Simulation summary

## rhombohedral LaGaO3 (space group R-3c), started as R3c
GGA-PBEsol results
energy relative to the R-3c phase: 0.00 meV/atom